We ran MACE-MPA-0+D3(BJ) (machine-learned potential) on a two-dimensional (2D) nanosheet of BiSbSe2Te (bilayer, parallel stacking, Se over Bi) and found that its bilayer E_bind per unit area is 0.360 J/m².

When a two-dimensional (2D) nanosheet of Sb2Se2Te (180°-twisted bilayer, Se-on-Se stacking) is calculated with PBE+D3(BJ), the calculated energy gap is 0.35 eV.

We ran DFT-PBEsol on orthorhombic Ti4CN3 in Cmmm and found that its cell parameter a is 5.984 angstrom, its lattice constant b is 8.458 angstrom, its lattice parameter c is 2.986 angstrom, its crystallographic density Dx is 5.394 g/cm3, its mean distance to the closest neighbouring atom is 2.107 angstrom and its mean interatomic distance between titanium and its 6 nearest neighbouring atoms is 2.114 angstrom.

When tetragonal Al2GaInP4 in P-4m2 (periodic 3/3 multilayer) is calculated with GFN1-xTB (tight binding), the cell volume per atom is 22.7 Å³ per atom.

When a two-dimensional (2D) nanosheet of MoTe2 (bilayer, one layer rotated by 180°, Te directly above Mo) is calculated with rev-vdW-DF2 (remark: doubtful), the bilayer E_bind per unit area is 0.377 J/m².

We ran DFT-PBE on triclinic ZrHf3SiCN2 in P1 (periodic 2/2 multilayer) and found that its cell volume per atom is 14.3 Å³ per atom.

We ran DFT-PBEsol on K2PtSe2 in Immm (remark: doubtful: it includes the strain energy of another functional's geometry) and found that its formation energy is -0.89 eV/atom.

When a two-dimensional (2D) nanosheet of BiSnSbTe4 (bilayer, parallel stacking, Te above subsurface Te) is calculated with HSE06@PBE, the calculated lowest direct band-gap energy E_dir is 0.674 eV.

We ran AM05 on rhombohedral TiVC2 in R-3m and found that its density of states within about 0.4 eV of the Fermi energy is 0.404 states/eV per atom.

We ran PET-MAD-S 1.6 (machine-learned potential) on monoclinic WMoTa2CN in Pm (periodic 1/1 multilayer) and found that its Voigt–Reuss–Hill shear modulus is 93.77 GPa, its E_Hill is 252.3 GPa, its frequency of the highest optical mode at Γ in the computed cell is 654.4 cm⁻¹, its Voigt-Reuss-Hill Poisson ratio ν_VRH is 0.345, its longitudinal wave velocity of the polycrystalline aggregate is 5.267 km/s and its speed of sound (shear waves, polycrystal) is 2.560 km/s.

We ran SCAN on AuCu3-type Sn3Th and found that its calculated energy gap is 0.00 eV. Experiment gives Sn3Th (Pm-3m) a band gap of 0 eV (L1_2, a metal, no gap).

When a sheet of WTe2 (two layers, turned 180°, Te over Te) is calculated with DFT-HSE06, the calculated energy gap is 1.62 eV.

When tetragonal AgMgLi2 in P4/mmm (periodic 1/1 multilayer) is calculated with DFT-r2SCAN, the cell volume per atom is 17.7 Å³ per atom.

When Ta2TiWC2N2 in P3m1 (1 + 1 superlattice) is calculated with DFT-PBE, the density of states within about 0.4 eV of the Fermi energy is 0.401 states/eV per atom.

When hexagonal WNbSe2S2 in P-6m2 (periodic 4/4 multilayer) is calculated with DFT (LDA) (remark: doubtful: it includes the strain energy of another functional's geometry), the formation energy is -0.93 eV/atom.

When a two-dimensional (2D) nanosheet of BiSbS3 (180°-twisted bilayer, S-on-S stacking) is calculated with r2SCAN+D3(BJ) (remark: doubtful), the electron affinity χ is 5.26 eV.